At the RPBE//rev-vdW-DF2 level, the CH3OH* → CH2OH* + H* step on the (211) facet of Ir precovered with 1.6 hfac per nm² (1.82 nm² cell, hfac: hexafluoroacetylacetonate) shows an activation barrier relative to the adsorbed reactant of 0.64 eV and a reverse Ea relative to isolated adsorbed products of 1.05 eV.

At the r2SCAN meta-GGA level, the recoil ejection of SiHBr from the surface of clean Si(100)-p(2×2) buckled-dimer surface after addition of 5.1 HBr per nm² (entire SiHBr fragment knocked perpendicularly away from the surface, initially held by 2 Si–Si bonds with its Si atom 2.12 Å lower than the highest atom, lateral cell area 1.18 nm², 0 K) shows a mean Si-Si anchoring bond length, pre-kick of 2.34 Å, a d_Si–H (intragroup, before kick) of 1.49 Å, a d_Si–Br (intragroup, before kick) of 2.23 Å and a sum of Bader charges over the group's atoms prior to recoil of -0.03 e.

According to G0W0@ωB97X-D3(BJ)//ωB97X-D3(BJ), gaseous AsOCl3 (name: trichlorooxoarsenic) has an IE of occupied level 1, numbered from the top with degenerate levels merged of 11.6 eV, an IE of occupied level 2, numbered from the top with degenerate levels merged of 12.6 eV, an IE of occupied level 3, numbered from the top with degenerate levels merged of 12.9 eV, an IE of occupied level 4, numbered from the top with degenerate levels merged of 13.1 eV, an IE of occupied level 5, numbered from the top with degenerate levels merged of 13.6 eV and an IE of occupied level 6, numbered from the top with degenerate levels merged of 15.0 eV.

According to r2SCAN+rVV10, polar orthorhombic Hf0.5Zr0.5O2 (space group Pca2_1) with 3.12% of the cations replaced by Sr and 6.25% by Ta (σ = 0, Zr15Hf14Ta2SrO64 SQS (one configuration), homogeneous P reversal through P4_2/nmc) has a volume per cation site at the transition state of 33.78 Å3 and a computed energy gap (at the transition state) of 4.36 eV.

At the HSE06 hybrid DFT level, Si_C near the 4H-SiC(11-20)/SiO2 interface (at a depth of 2.0 Å in the 4H-SiC from interface 1, site bound to 4 Si) (remark: one site in one model) shows a total spin magnetization in charge state -1 of 1 Bohr magnetons, a length of the shortest bond formed by the Si atom, with Si, in the -1 charge state of 2.186 Å, an IAO charge of the Si atom, charge state -1 of -0.19 e and a largest Hirshfeld-projected spin on any one atom, an C atom, charge state -1 of 0.25 Bohr magnetons.

According to r2SCAN meta-GGA, cubic BN (F-43m) with Se on 6.25% of the N sites (5.3×10²¹ cm⁻³) (periodic array of neutral dopants, at the undoped r2SCAN lattice) (remark: not checked against measurements) has a spin-orbit correction to the Fermi energy measured from the conduction band minimum of the undoped host with rigid bands at the same electron density of 0.000 eV.

At the PBEsol on HSE06 geometries level, a C–Ca defect pair (CO–CaZr) in baddeleyite (ZrO2) (charge -1, spin 1/2, on the O site with 3 Zr at a mean 2.09 Å, about C1 symmetry, nucleus: C with 1 O at 1.44 Å and 2 Zr at 2.15 to 2.25 Å, part of the defect and with the most spin) shows an isotropic ¹³C hyperfine coupling constant of 55.5 MHz, a ¹³C anisotropic hyperfine parameter b (A∥ = a + 2b) of 54.6 MHz and a Voronoi spin population of the atom of 0.626 electrons.

At the RPBE level, Hf/Mo(211) (single adatom) (remark: the same calculation in r2SCAN+rVV10 missed its lab check on barriers) shows an activation energy for adatom hopping along the easiest direction of 0.420 eV, an activation energy for adatom hopping in the second easiest direction of 2.366 eV and an exchange diffusion barrier with a surface atom of 1.408 eV.

At the r2SCAN+rVV10 level, Ti(NMe2)4 adsorbed on fluorinated β-Ga2O3(010), with 2.9 terminal F and 8.7 bridging F per nm² (0.73 intact molecules per nm²) (remark: the surface is metastable, as it has a lower form) shows a net Bader charge of the adsorbate of 0.49 e and an E_vac(after adsorption) − E_vac(before adsorption) of -1.89 eV.

At the r2SCAN meta-GGA level, a Ga atom (bonded to 5 O; 3.69 Å from the defect) at interstitial H (charge +1; as a hydroxyl; nearest metals Zn at 2.5 Å, Ga at 2.6 Å, In at 2.6 Å, In at 2.7 Å and In at 2.7 Å) in amorphous In-Ga-Zn-O (In:Ga:Zn = 2:3:1) (remark: not checked against measurements; a learned potential made the glass; without the cell's charged background, about 0.2 eV higher per unit of positive charge; with the core hole its sign may differ) shows an initial-state chemical shift of the Ga 1s binding energy from its mean in the defect-free film of 0.24 eV and a Ga 1s BE shift (initial state only, same atom, defective minus pristine) of 0.07 eV.

At the ωB97M-V/SMD//B3LYP-D4 level, the first intermediate in the aqueous cleavage of the Ti-N bond of Ti(OH)3-NHTi(OH)3 (a cluster model of the oxidised surface of a nitride of Ti) by oxalic acid (3 further explicit waters, etchant at 1 mol/L, a path on which the metal first binds the new group; at this point: with the bond whole and a new group other than water on the metal) shows a Ti-N Wiberg bond order (bond to the leaving group) of 0.46.

According to transition-state theory on r2SCAN+rVV10, the ligand transfer F* + GeCl4 → Cl* + GeFCl3, which hands Cl to a top Si atom (originally bonded to 3 O and 1 F) on amorphous SiO2 with 4.1 F per nm² (1.45 nm² cell) (remark: this method missed its lab check on barriers; one patch of a glass that a learned potential made; the surface is metastable, as it has a lower form) has a log10 of the rate per vacant site in s⁻¹ for barrier crossing from the gas phase, 1 Torr and 150 °C of -17.7, a log10 of the rate per vacant site in s⁻¹ for barrier crossing from the gas phase, 1 Torr and 250 °C of -14.2, a log10 of the rate per vacant site in s⁻¹ for barrier crossing from the gas phase, 1 Torr and 350 °C of -11.7, a log10 of the first-order rate constant in s⁻¹ for reaction of the adsorbed reactant at 150 °C of -12.3, a log10 of the first-order rate constant in s⁻¹ for reaction of the adsorbed reactant at 250 °C of -7.7 and a log10 of the first-order rate constant in s⁻¹ for reaction of the adsorbed reactant at 350 °C of -4.5.

At the rev-vdW-DF2 level, SiH2Cl adsorbed on Si-terminated NbSi2(10-12) precovered with 16.3 F per nm² (1.53 nm² cell) (remark: the surface itself rearranges; the layer rearranges into a higher form than its reference, and a lower one may exist; the layer has a lower arrangement that the search missed; may include a further rebuilding of the surface) shows a net Bader charge of the adsorbate of 0.21 e, an adsorption-induced work function change of -0.19 eV and a largest harmonic frequency of the adsorbed species of 2180 1/cm.

According to LAK on r2SCAN geometries, an H atom (of a hydroxyl; nearest O at 0.979 and 2.71 Å; its O has In at 2.18 Å (which has 4 O), In at 2.32 Å (6 O), In at 2.32 Å (6 O)) at interstitial H (charge -1; as a hydroxyl; nearest metals In at 2.4 Å, In at 2.7 Å, In at 2.8 Å, In at 2.8 Å and Zn at 3.2 Å) in a-In-Zn-O (cation ratio In:Zn = 5:1) (remark: such values missed their lab check, which had only other elements; a learned potential made the glass; it may ionize in a larger cell; metals trap two of the electrons, and in HSE06 such forms are almost never as stable as charge +1; includes a lasting rearrangement of the glass) has a C_Q(²H) of 0.262 MHz and an EFG asymmetry parameter η of 0.02.

At the LAK on r2SCAN geometries level, an In atom (bonded to 6 O; 3.26 Å from the defect) at interstitial H (charge -1; as a hydroxyl; nearest metals In at 2.7 Å, In at 2.7 Å, In at 2.7 Å, In at 2.8 Å and Ga at 3.1 Å) in amorphous In-Ga-Zn-O (In:Ga:Zn = 3:1:1) (remark: such values missed their lab check, which had only other elements; a learned potential made the glass; metals trap two of the electrons, and in HSE06 such forms are almost never as stable as charge +1; includes a lasting rearrangement of the glass; the sign means little, as η is near 1) shows a ¹¹⁵In nuclear quadrupole coupling constant (C_Q) of 196 MHz.

According to HSE06 ΔSCF on r2SCAN+rVV10 geometries, an N atom (bonded to 2 C and Hf, and to Al of the surface; one of 3 alike) of intact adsorbed Hf(NMe2)4 on bare AlN(10-10) (coverage 0.59 per nm²) (remark: not checked against measurements; partly dissociated, with a bond stretched by over 18%) has a N 1s core-level shift with respect to N bound to 2 C and Hf in gas-phase Hf(NMe2)4 of 0.59 eV.